Hf-site Ti paired with Hf-site Ba in monoclinic HfO2 (charge -3, spin 1/2, about C1 symmetry, nucleus: O with 3 Hf at 2.00 to 2.18 Å, 2.96 Å from the atom with the most spin) was studied in r²SCAN on HSE06 geometries, where its ¹⁷O quadrupole coupling constant equals 3.00 MHz and its spin density integrated over the atom's Voronoi cell equals 0.008 electrons.